{"compound": "SnO", "system": "nanosheet", "method": "DFT-HSE06", "remark": "doubtful: the cells may differ in a second way, such as a distortion that only some of them made, so their differences needn't come from the stated change", "theoretical band gap [eV]": 3.7}
{"compound": "MgZnSnO4", "space_group": "Imma, #74", "method": "DFT-PBEsol", "lattice constant a [Å]": 6.082, "lattice constant b [Å]": 6.109, "lattice constant c [Å]": 8.611}
{"compound": "In9Ga3Se6Te5S", "space_group": "P31m, #157", "method": "r²SCAN+D4", "remark": "doubtful: it includes the strain energy of another functional's geometry", "formation energy [eV per atom]": -0.5}
{"compound": "InGaSe2", "space_group": "Pm", "method": "HSE06@PBE", "theoretical band gap [eV]": 1.1}